Calculated properties

[r2SCAN] amorphous In-Ga mixed oxide with a molar In-to-Ga ratio of 3:1, O atom (bonded to 2 In and 1 Ga; 2.94 Å from the defect) at interstitial H (charge -1; as H on metal; nearest metals In at 1.8 Å, In at 1.9 Å, Ga at 3.1 Å, In at 3.2 Å and In at 3.4 Å) (remark: such values missed their lab check; a learned potential made the glass; usually not the lowest form at this charge; includes a lasting rearrangement of the glass): quadrupole coupling C_Q of ¹⁷O = 4.60 MHz, field-gradient asymmetry η = 0.81
[transition-state theory on rev-vdW-DF2//r2SCAN+rVV10] H-capped silicon (100)-(2×1) surface, one H on each atom of the dimers, reaction Si-H* + butanal → Si-(butanal·H)*, 1.18 nm² cell, gas at 10 Pa (remark: this method missed its lab check on sticking probabilities): log10 of the net rate per site in s⁻¹, ignoring competing reactions (150 °C) = -10.1, log10 of the net rate per site in s⁻¹, ignoring competing reactions (250 °C) = -8.2, log10 of the net rate per site in s⁻¹, ignoring competing reactions (350 °C) = -7.0, log10 of the net rate per site in s⁻¹, ignoring competing reactions (450 °C) = -6.0